First-principles data

RPBE//rev-vdW-DF2 run on the reaction H2* → 2 H* on Ru(0001) precovered with 2.9 tmm per nm², 1.02 nm² cell, tmm: trimethylenemethane (remark: an adsorbed state may be short-lived) finished: E_a from the adsorbed reactant = 0.06 eV
r2SCAN+rVV10//rev-vdW-DF2 run on the reaction SiCl3N(CH3)2* → SiCl2N(CH3)2* + Cl* on Si-terminated tetragonal WSi2(112) (remark: the same calculation in rev-vdW-DF2 missed its lab check) finished: E_a from the adsorbed reactant = 0.70 eV, transition-state energy referenced to the vapor-phase reactant = -0.37 eV
rev-vdW-DF2 run on reaction acac* → CH3C(CH)O* + CH3CO* on Cu(111), acac: acetylacetonate (remark: this method missed its lab check) finished: E_a from the adsorbed reactant = 1.28 eV
r2SCAN+rVV10//rev-vdW-DF2 run on TiI2(a) → TiI(a) + I(a) on TiN(100)-N/Ti (remark: the same calculation in rev-vdW-DF2 missed its lab check; the saddle has no imaginary mode on a rigid slab) finished: E_a from the adsorbed reactant = 1.36 eV
optB88-vdW//rev-vdW-DF2 run on the reaction CH2OH* → CH2* + OH* on Si/Ti-terminated Ti5Si3(0001) (remark: the same calculation in rev-vdW-DF2 missed its lab check; the program warned about an electronic state) finished: E_a from the adsorbed reactant = 0.11 eV
RPBE//rev-vdW-DF2 run on reaction N2H4* → 2 NH2* on Mo(110) precovered with 1.1 PhEt per nm², 1.75 nm² cell, PhEt: ethylbenzene finished: E_a from the adsorbed reactant = 0.31 eV, reverse activation energy relative to the separately adsorbed products = 2.96 eV
optB88-vdW//rev-vdW-DF2 run on Ni(CH2CHCH2)2* fragmentation step giving Ni(CH2CHCH2)* + CH2CHCH2* on a NiAl(110) slab with an Al/Ni mixed termination (remark: the same calculation in rev-vdW-DF2 missed its lab check) finished: E_a from the adsorbed reactant = 0.04 eV, transition-state energy referenced to the vapor-phase reactant = -0.96 eV
r2SCAN+rVV10//rev-vdW-DF2 run on SiClF2(ads) → SiClF(ads) + F(ads) on Si-terminated C54-phase TiSi2(111) (remark: the same calculation in rev-vdW-DF2 missed its lab check) finished: E_a from the adsorbed reactant = 0.52 eV
RPBE//rev-vdW-DF2 run on the reaction CCHCCHCO* → CHCCHC* + CO* on Ir(111) finished: E_a from the adsorbed reactant = 0.74 eV
RPBE//rev-vdW-DF2 run on formation of cyclo[CH2CH2CH2CHCH2CH2CHCH]* and H* from cyclo[CH2CH2CH2CH2CH2CH2CHCH]* on the IrAl(110) facet with Al/Ir termination finished: E_a from the adsorbed reactant = 1.69 eV, transition-state energy referenced to the vapor-phase reactant = 1.31 eV
RPBE//rev-vdW-DF2 run on reaction AlH(CH3)2* → AlH(CH3)* + CH3* on Al-terminated θ-CuAl2(001) precovered with 15.7 Al per nm², cell cross-section 1.46 nm^2 finished: E_a from the adsorbed reactant = 0.30 eV, reverse activation energy relative to the separately adsorbed products = 0.70 eV, transition-state energy referenced to the vapor-phase reactant = -0.40 eV, difference in gas-referenced transition-state energy between the covered and clean surfaces (covered − clean) = 0.29 eV
rev-vdW-DF2 run on reaction NiO(EtCp)* → NiO* + (EtCp)* on Ni(111) (remark: this method missed its lab check; the saddle has no imaginary mode on a rigid slab; close to its periodic image, so may depend on the cell's size; DFT didn't follow the whole path) finished: E_a from the adsorbed reactant = 0.54 eV
r2SCAN+rVV10//rev-vdW-DF2 run on the reaction SiHCl2* → SiCl2* + H* on Co/Si-terminated CoSi2(110) (remark: the same calculation in rev-vdW-DF2 missed its lab check) finished: E_a from the adsorbed reactant = 0.03 eV
RPBE//rev-vdW-DF2 run on the reaction CH2OH* → CHOH* + H* on Si-terminated tetragonal MoSi2(112) (remark: the barrier may be too low, as DFT didn't follow the whole path) finished: E_a from the adsorbed reactant = 1.63 eV
rev-vdW-DF2 run on surface reaction Al(N(CH3)2)2F(ads) → Al(N(CH3)2)F(ads) + N(CH3)2(ads) on Al3Ta(110) with Al termination (remark: this method missed its lab check) finished: E_a from the adsorbed reactant = 0.99 eV, transition-state energy referenced to the vapor-phase reactant = -2.11 eV
rev-vdW-DF2 run on reaction Sc(cyclo[C(CH2)CHCHCHCH])(MeCp)2* → Sc(MeCp)2* + cyclo[C(CH2)CHCHCHCH]* on Al/Sc-terminated Al3Sc(111) (remark: this method missed its lab check; a bond is so stretched that an adsorbate may be little more than its pieces; the path may rise further; the path may not begin at the reactant's pose; only an estimate, as no saddle converged) finished: E_a from the adsorbed reactant = 0.44 eV